DFT results

triclinic Br5 Te4 U1 (space group P-1, triclinic), (011) slab, outermost layer Br, subsurface U, from the bulk band edges
functional: r2SCAN+rVV10
ionization potential: 6.14 eV

Ga$_{7}$BN$_{8}$(021) surface (space group Cm), N termination above Ga$_{4}$N$_{3}$, from the bulk band edges
functional: HSE06
ionization potential: 5.56 eV

Zn(NO$_{3}$)$_{2}$·2H$_{2}$O(100) surface (space group P2$_{1}$/c), O termination above H, from the bulk band edges
functional: r2SCAN+rVV10
ionization potential: 7.95 eV

BaTeS$_{3}$(001) surface (space group Pnma), S termination above Ba, from the bulk band edges
functional: r2SCAN+rVV10
ionization potential: 4.94 eV

CdCu$_{2}$SiSeS$_{3}$(010) surface (space group Cm), Cu termination above S, from the bulk band edges
functional: r²SCAN
ionization potential: 5.60 eV

K2SrCu(NO2)6 (space group Fmmm), (100) surface, ending in half a plane of K2O4 over N, from the bulk band edges
functional: r²SCAN
ionization potential: 4.91 eV

La2NiO4 (space group Cmce), (110) surface, ending in half a plane of Ni over La, from the bulk band edges
functional: HSE06
ionization potential: 3.67 eV

AlInBa$_{2}$Se$_{5}$(130) surface (space group Cmc2$_{1}$), 2 Se termination above 2 Se, from the bulk band edges
functional: HSE06
ionization potential: 5.91 eV

Cs$_{3}$HSe$_{2}$O$_{8}$(101) surface (space group P2$_{1}$/m), 2 O (out of SeO$_{2}$) termination above Cs, Se (out of SeO$_{2}$) and O, from the bulk band edges
functional: r²SCAN
ionization potential: 6.98 eV

GaCsTe$_{2}$(110) surface (space group C2/c), 2 Te termination above Ga, from the bulk band edges
functional: HSE06
ionization potential: 4.95 eV

β-molybdenum trioxide(010) surface (space group P2$_{1}$/c), O termination above a half layer of O and Mo, from the bulk band edges
functional: HSE06
ionization potential: 9.24 eV
measured: MoO3 (Pnma): ionisation energy = 9.5 eV

MoGdBa$_{2}$O$_{6}$(010) surface (space group C2/m), O termination above 2 Ba, from the bulk band edges
functional: r2SCAN+U
ionization potential: 2.45 eV